Q: What does RPBE ΔSCF on r2SCAN+rVV10 geometries give for a surface Ir atom (bonded to O and 9 Ir, and to C of the adsorbate; 1.0 Å below the adsorbate-free surface's top heavy atom) beside the adsorbed product of the step Pt(MeCp)Me3 → C9H15Pt* + H* (Pt(MeCp)Me3 dissociates at a C-H bond of the ring's methyl) on Ir(111)-(2×2) with 0.25 ML of O in fcc sites (adsorbate coverage of 0.98 per nm²) (remark: its lab check passed, but had no case like this; the product may have lower forms)?
A: The binding energy E_b of the iridium 4f7/2 level with respect to the Fermi energy after calibration to one experimental line is 60.86 eV and the E_B(Ir 4f7/2) − E_B(substrate Ir 4f7/2) is 0.05 eV.